Cr6NiIr5 in Immm | DFT-r2SCAN | occupation n_3d per Cr atom: 5.0 | normalized first moment of the occupied Cr 3d projected density of states about EF: -2.04 eV | occupation n_3d per Ni atom: 8.8 | normalized first moment of the occupied Ni 3d projected density of states about EF: -1.99 eV | occupation n_5d per Ir atom: 7.9 | normalized first moment of the occupied Ir 5d projected density of states about EF: -3.28 eV
Y8Ru in P-62m | DFT-r2SCAN | occupation n_4d per Y atom: 2.0 | normalized first moment of the occupied Y 4d projected density of states about EF: -1.11 eV | occupation n_4d per Ru atom: 7.6 | normalized first moment of the occupied Ru 4d projected density of states about EF: -1.86 eV
K2CrMoN4 in P1 | DFT-r2SCAN | occupation n_3p per K atom: 6.0 | centre of gravity of the occupied K 3p states with respect to the top of the valence band: -14.96 eV | occupation n_3d per Cr atom: 4.3 | centre of gravity of the occupied Cr 3d states with respect to the top of the valence band: -3.73 eV | occupation n_4d per Mo atom: 3.9 | centre of gravity of the occupied Mo 4d states with respect to the top of the valence band: -5.01 eV
FeB-type HfB in Pnma | DFT-r2SCAN | occupation n_5d per Hf atom: 2.9 | normalized first moment of the occupied Hf 5d projected density of states about EF: -2.28 eV | occupation n_2p per B atom: 2.6 | normalized first moment of the occupied B 2p projected density of states about EF: -3.32 eV